Experimentally, Fe2O3 (α, R-3c) has an electron affinity of 4.5 eV. We ran r2SCAN+U on a CaIrO3-type Fe2O3(001) slab (a half-occupied layer of FeO termination above O, from the bulk band edges) and found that its EA is 4.71 eV.
When an ordered GeSe0.5S1.5(20-1) slab in #8 (S termination above S and 2 Ge, from the bulk band edges) is calculated with r2SCAN+rVV10, the EA is 4.68 eV.
When the (001) face of copper magnesium aluminum selenide CuMg2AlSe4 in #121 (a half-occupied layer of Mg termination above 2 Se, from the bulk band edges) is calculated with HSE06 hybrid DFT, the EA is 4.50 eV.
When the (001) surface of Ca2Co3O8 in P-1 (ending in Ca over 4 O, from the bulk band edges) is calculated with r2SCAN+U, the EA is 1.53 eV.
When an ordered Mg0.5Zn0.5O(010) slab in #33 (MgZnO2 termination above MgZnO2, pattern: 2 of 2 that end so, from the bulk band edges) is calculated with HSE06 hybrid DFT, the EA is 3.03 eV.
When an orthorhombic SrGe2(101) slab (Ge termination above 3 Ge, from the bulk band edges) is calculated with r2SCAN meta-GGA, the EA is 3.32 eV.
When an ordered AgAlTe1.5Se0.5(20-1) slab in #5 (Te termination above Al, from the bulk band edges) is calculated with r2SCAN+rVV10, the EA is 3.93 eV.
When a Gd2Si2O7(100) slab in #62 (2 O termination above Si, from the bulk band edges) is calculated with r2SCAN meta-GGA, the EA is 3.20 eV.
When the (100) surface of TlNdP2S7 in P21/c (ending in Tl over 2 S, from the bulk band edges) is calculated with r2SCAN+rVV10 (remark: 4f levels left out), the EA is 3.38 eV.
When a La3VO8H3(001) slab in #11 (2 O termination above OH3, from the bulk band edges) is calculated with r2SCAN+U, the EA is 1.78 eV.
When the (001) face of calcium tin oxide CaSnO3 in #62 (2 O termination above O, from the bulk band edges) is calculated with r2SCAN meta-GGA, the EA is 3.51 eV.
When a NaCu2Se2O10H2(20-1) slab in #12 (O termination above O, Se and H, from the bulk band edges) is calculated with HSE06 hybrid DFT, the EA is 7.74 eV.
When the (010) face of barium zinc arsenide Ba2ZnAs2 in #72 (Ba termination above As, from the bulk band edges) is calculated with HSE06 hybrid DFT, the EA is 1.74 eV.
When the (0001) face of magnesium scandium chromium sulfide Mg2ScCr3S8 in #166 (a half-occupied layer of Sc termination above Mg, from the bulk band edges) is calculated with r2SCAN meta-GGA, the EA is 3.61 eV.
We ran HSE06 hybrid DFT on an AuPS4(01-1) slab in #2 (S termination above S and S, from the bulk band edges) and found that its EA is 4.56 eV.
We ran HSE06 hybrid DFT on the (100) surface of GdCu3Fe4O12 in Im-3 (ending in half a plane of O over half a plane of Fe, half a plane of O and 2 O, from the bulk band edges) and found that its EA is 4.90 eV.